DFT results

Formula & Space group & Case & Method & Remark & Result \\
\hline
Cl & #64 & - & LDA (VWN) & - & theoretical Eg^dir 2.483 eV \\
Au6BSn2 & #225 & - & r²SCAN+rVV10 & - & formation energy 0.2 eV atom⁻¹ \\
W2TiSiC4 & #156 & +2% biaxial strain in the (0001) plane, other dimensions held & r2SCAN & without LO-TO splitting & highest Γ-point phonon frequency 673 1/cm \\
Cs4AuAgAs2 & #12 & - & PBEsol & - & speed of sound (shear waves, polycrystal) 1.076 km/s; Debye temperature from elastic wave velocities 110.1 K \\
Mg2Ru3In & Cmmm & - & PET-OMat-S (machine-learned potential) & - & lowest zone-center optical phonon frequency (negative if imaginary) -114.2 1/cm \\
AsScSeTe2 & #166 & - & r²SCAN+rVV10 & - & volumetric mass density 5.522 g/cm3; average nearest-neighbor distance ⟨dNN⟩ 2.808 Å; length of lattice vector a 3.988 Å; lattice constant c 59.47 Å; mean distance d_avg of the 6 nearest atoms from the As site 2.840 Å \\
MnCo2FeN & #123 & - & PET-OMat-S (machine-learned potential) & - & bulk elastic modulus 179 GPa \\
TaRuSb & F-43m & - & DSH & - & theoretical band gap 1.2 eV \\
MgLa3O & #221 & - & HSE06 & - & theoretical band gap 0.0 eV \\
TiSi2-type RuAl2 & - & - & HSE06@PBE & - & theoretical Eg^dir 1.734 eV \\
PdGeTe & #31 & - & HSE06 & - & formation energy -0.4 eV atom⁻¹ \\
Bi4Sb2Se3 & P-3m1 & on the lattice of Bi4As2Se3 & HSE06+D3 & without LO-TO splitting & highest Γ-point phonon frequency 175 1/cm \\
BaNi2Al2 & #12 & - & HSE06 & - & mean density of states in a window of roughly ±0.2 eV centred on EF 0.469 states/eV per atom \\
Ca2TeI2 & #166 & - & PBE0+SOC & - & theoretical band gap 3.8 eV \\
Cu2HgIn2Se5 & #8 & - & PBEsol & - & Debye temperature from elastic wave velocities 205.7 K \\
Li3TbBi2 & #164 & - & r2SCAN & - & mean density of states in a window of roughly ±0.2 eV centred on EF 0.745 states/eV per atom; spin polarization near the Fermi level -95.08 %; maximum local spin moment 5.943 Bohr magnetons \\